Ta-Re compound Ta4Re in R-3m, #166 / HSE03 / N(E) within ~0.2 eV of E_F 0.743 states/eV per atom
Ti-Ni compound TiNi2 in Fd-3m, #227, +0.8% uniaxial strain along [001] / r2SCAN / N(E) within ~0.2 eV of E_F 1.173 states/eV per atom / E_strain 0.547 meV per atom / axial stress under uniaxial loading (tensile positive) 1.769 GPa
beta1-Ni3Si / WC / N(E) within ~0.2 eV of E_F 0.553 states/eV per atom / Fermi-surface average of v_F 1.510 10⁵ m/s
NaZr2BiTe2 (sodium zirconium bismuth telluride) in R-3m, #166, at 3 GPa / r2SCAN / N(E) within ~0.2 eV of E_F 0.375 states/eV per atom
TiN (titanium nitride), -1.2% biaxial strain in the (111) plane / PBEsol / N(E) within ~0.2 eV of E_F 0.393 states/eV per atom / Fermi-surface average of v_F 7.384 10⁵ m/s / direction-averaged Drude plasma frequency 8.034 eV / ab-plane unscreened plasma frequency 8.087 eV / free-carrier plasma energy in the c direction 7.927 eV / ρ × λ (directional average) 5.863 10⁻¹⁶ Ω m²; vs experiment: unstrained TiN (Fm-3m): plasma energy = 7 eV
Ti-Mo compound Ti3Mo in Immm, #71 / rMS-RPBEl / N(E) within ~0.2 eV of E_F 1.236 states/eV per atom / Fermi-surface average of v_F 2.738 10⁵ m/s
Sr-Ag-Mg compound Sr2AgMg in Amm2, #38 / PBEsol+SOC / N(E) within ~0.2 eV of E_F 0.725 states/eV per atom
Cu3Si in Pm-3m / WC / N(E) within ~0.2 eV of E_F 0.292 states/eV per atom / Fermi-surface average of v_F 9.645 10⁵ m/s
Sr2Au3Ge (strontium gold germanide) in R-3m, #166, +1.5% biaxial strain in the (0001) plane / r²SCAN-L / N(E) within ~0.2 eV of E_F 0.408 states/eV per atom / mean biaxial stress (tension positive) 1.470 GPa
Li3Te in Pm-3m / r2SCAN / N(E) within ~0.2 eV of E_F 0.158 states/eV per atom / direction-averaged Drude plasma frequency 3.821 eV / ρ × λ (directional average) 27.34 10⁻¹⁶ Ω m²
Y-Pb compound YPb2 in Cmcm, #63 / vdW-DF3-opt2 / N(E) within ~0.2 eV of E_F 0.515 states/eV per atom
Zr2Te (zirconium telluride) in P63/mmc, #194 / r2SCAN / N(E) within ~0.2 eV of E_F 0.439 states/eV per atom
Hf-Ti-Cu compound HfTiCu in P4/mmm, #123 / PBEsol (remark: doubtful: the average over energy may be far from the value at the Fermi level itself, and can even change the other way) / N(E) within ~0.2 eV of E_F 0.571 states/eV per atom
Er-Mn-Ni compound ErMnNi4 in F-43m, #216 / BLYP+U / N(E) within ~0.2 eV of E_F 1.759 states/eV per atom / spin polarisation of the electronic states near the Fermi level -77.17 % / max. atomic spin moment m_s 3.725 μB
Hf-W-Al compound Hf2WAl3 in R-3m, #166, -1.5% uniaxial strain along [0001] / r2SCAN / N(E) within ~0.2 eV of E_F 0.566 states/eV per atom / E_strain 2.936 meV per atom / axial stress under uniaxial loading (tensile positive) -3.723 GPa
B19 TiPd in Pmma / PBEsol / N(E) within ~0.2 eV of E_F 1.178 states/eV per atom / Fermi-surface average of v_F 2.967 10⁵ m/s
Nb-Ru-Ni-Al compound NbRuNiAl in I-4m2, #119, at 2 GPa / PBEsol / N(E) within ~0.2 eV of E_F 0.659 states/eV per atom / Fermi-surface average of v_F 2.337 10⁵ m/s
HfNbMo2C4 (hafnium niobium molybdenum carbide) in Pmm2, #25 / SOGGA11 / N(E) within ~0.2 eV of E_F 0.457 states/eV per atom
Ca-La-Co-Ni compound Ca2La4CoNi3 in Cm, #8, +1% biaxial strain in the (001) plane / vdW-DF3-opt1 / N(E) within ~0.2 eV of E_F 0.884 states/eV per atom
CuAl2-type Zr2Ni, +2.25% uniaxial strain along [110], other dimensions held / r2SCAN / N(E) within ~0.2 eV of E_F 0.978 states/eV per atom / E_strain 4.396 meV per atom / axial stress under uniaxial loading (tensile positive) 3.288 GPa
CaZn4 in I4/mmm / PBEsol+D3 / N(E) within ~0.2 eV of E_F 0.462 states/eV per atom
Mo-Ir-Zn compound Mo2IrZn in P4/mmm, #123 / PBEsol+SOC / N(E) within ~0.2 eV of E_F 0.886 states/eV per atom
full-Heusler FeCo2Ga, +0.8% biaxial strain in the (001) plane / PBEsol / N(E) within ~0.2 eV of E_F 0.290 states/eV per atom / Fermi-surface average of v_F 5.875 10⁵ m/s / spin polarisation of the electronic states near the Fermi level 51.25 % / max. atomic spin moment m_s 2.769 μB / E_strain 1.042 meV per atom / mean biaxial stress (tension positive) 1.885 GPa
BaRh3Ge2 in P6/mmm / SOGGA (remark: doubtful: the k-mesh, or the interpolation on it, may be too coarse) / N(E) within ~0.2 eV of E_F 0.263 states/eV per atom